Computed values

Sr₅Sb₃ (P6₃/mcm) by r2SCAN+rVV10 => net spin moment 0.12 Bohr magnetons per atom
Li₂PbPuS₄ (P2/m) by DFT-r2SCAN => net spin moment 0.00 Bohr magnetons per atom